DFT results

BeCdHg₃S₅ (space group #1)
functional: hybrid DFT (HSE06)
enthalpy of mixing ΔH_mix from the I4̄ end members BeCd₄S₅ and BeHg₄S₅: -0.117 meV per atom